We ran vdW-DF-cx on an iridium-for-silver substitution (Ir_Ag) in tetragonal InAgSe₂ (1 in every 8 substituted) (remark: doubtful: the moment doesn't fit the electron count, so bands are partly filled on this k-mesh) and found that its net μ_spin per cell is 1.11 μ_B and its largest single-site spin moment (m_max) is 0.543 μ_B.

When monoclinic ordered Hf₀.₆Zr₀.₄SSe (space group Cm, No. 8) is calculated with r2SCAN+D3(BJ), the unit cell dimension a is 13.71 Å, the b is 3.700 Å, the c-axis lattice parameter is 14.15 Å, the volumetric mass density is 5.896 g/cc, the ⟨dNN⟩ is 2.579 Å and the conventional unit cell angle β is 92.63 deg.

We ran SevenNet-l3i5 (machine-learned potential) on tetragonal W₁₂AlNb₂ (space group I4/m, No. 87) and found that its B0 is 283 GPa.

When Co2Pd2Ni5 (space group C2/m) is calculated with EAM (force field), the B0 is 160 GPa.

We ran HSE06+D3(BJ) on a sheet of SnZnSe2 (space group P63mc) (3 layers) (remark: doubtful) and found that its E_vac − E_VBM is 6.6 eV.

We ran GGA-PBEsol on a neutral zinc monovacancy (V_Zn) (site 1 of 2) in monoclinic Zn₂SnMgO₄ (space group Cm, No. 8) (32-atom cell, μi = μi(pure element)) and found that its ΔEf is 1.3 eV.

We ran rev-vdW-DF2 on a neutral platinum monovacancy (V_Pt) (next to 2 Ag and 10 Pt) in cubic AgPt₇ (space group Fm-3m, No. 225) (periodic cell with 32 atoms) and found that its electronic DOS in a window of about ±0.4 eV centered on the Fermi energy is 1.212 states/eV per atom.

When tetragonal In₃Ge (space group I4/mmm, No. 139) is calculated with RPA@r2SCAN (remark: doubtful: the cell and its end members may not have kept one structure), the enthalpy of mixing ΔH_mix with respect to pure I4/mmm indium and I4/mmm germanium is 15.89 meV per atom.

When a neutral calcium monovacancy (V_Ca) (site 1 of 2) in trigonal ordered CaAuAs₀.₅Sb₀.₅ (space group P3m1, No. 156) (periodic cell with 24 atoms) is calculated with GGA-PBEsol, the average outward relaxation of the first-neighbor shell around the defect is -0.051 Å and the max. displacement of host atoms is 0.401 Å.

When a neutral scandium monovacancy (V_Sc) in monoclinic Bi₃ScS₆ (space group P2₁/m, No. 11) (periodic cell with 40 atoms) is calculated with r²SCAN, the average outward relaxation of the first-neighbor shell around the defect is 0.193 Å and the max. displacement of host atoms is 0.538 Å.

When an isolated sheet of trigonal GaSF (space group P3m1, No. 156) (2L) is calculated with r²SCAN (remark: doubtful), the E_vac − E_VBM is 4.0 eV.

We ran r²SCAN on a tin-for-zinc substitution (Sn_Zn) in rhombohedral GaZnRu₂Sc₄ (space group R-3m, No. 166) (1 in every 4 substituted) and found that its electronic DOS in a window of about ±0.4 eV centered on the Fermi energy is 0.499 states/eV per atom.

When Zr substituting for Zn (site 2 of 2) in 4H-ZnS (space group P63mc) (1 in 16) is calculated with r²SCAN, the substitution energy is 1.1 eV.

We ran r2SCAN+D3(BJ)-ATM on an isolated sheet of monoclinic W₄TaS₈Se₂ (space group Cm, No. 8) (layer count 1) and found that its formation energy per atom is -0.9 eV per atom.

We ran PET-OMat-S+D3(BJ) (machine-learned potential) on the (001) surface of BaCdS2 (space group Pnma) (13.8 Å film) and found that its γ_surf is 0.6 J/m^2.

When a (11-20) slab of rhombohedral ScKS₂ (space group R-3m, No. 166) (7.6 Å slab) is calculated with HISS, the calculated minimum direct band gap is 3.732 eV.

When a neutral aluminum monovacancy (V_Al) (next to 2 As and 2 Sb) in orthorhombic ordered Ga₀.₆Al₀.₄As₀.₆Sb₀.₄ (space group Imm2, No. 44) (periodic cell with 30 atoms) is calculated with r²SCAN, the calculated max. energy gap near EF is 0.277 eV and the calculated E_gap (HOMO-LUMO) is 0.000 eV.

When Br substituting for O in CaAcOsO6 (space group P312) (1 in 18) is calculated with HSE, the net μ_spin per cell is 4 μ_B and the largest single-site spin moment (m_max) is 1.002 μ_B.

We ran HSE06+D3(BJ) on a neutral hafnium self-interstitial (Hfᵢ) in triclinic Pt₂Ta₂HfS₁₀ (space group P-1, No. 2) (periodic cell with 30 atoms) and found that its electronic DOS in a window of about ±0.4 eV centered on the Fermi energy is 0.167 states/eV per atom.

We ran rMS-RPBEl on a neutral Zn-on-Cu antisite (site 2 of 2) in Cu4ZnAl3 (space group Pmma) (32-atom cell) and found that its electronic DOS in a window of about ±0.4 eV centered on the Fermi energy is 0.207 states/eV per atom.

When orthorhombic TaBa₃N₃ (space group Cmcm, No. 63) is calculated with LAK, the electron effective mass m* is 0.45 m₀.

When a neutral Pt-on-Ni antisite in Pt3NiCuAl3 (space group R3) (32-atom cell) is calculated with r²SCAN, the electronic DOS in a window of about ±0.4 eV centered on the Fermi energy is 0.392 states/eV per atom.

When the (110) surface of Co5Si (space group P4/mmm) (9.1 Å film) is calculated with HSE (remark: doubtful: it includes the strain energy of another functional's geometry), the γ_surf is 1.5 J/m^2.

When a (10-10) slab of hexagonal Cu₆Ba₂P₃ (space group P-62m, No. 189) (20.0 Å slab) is calculated with r²SCAN (remark: doubtful: the cells may differ in a second way, such as a distortion that only some of them made, so their differences needn't come from the stated change), the electronic DOS in a window of about ±0.2 eV centered on the Fermi energy is 0.199 states/eV per atom.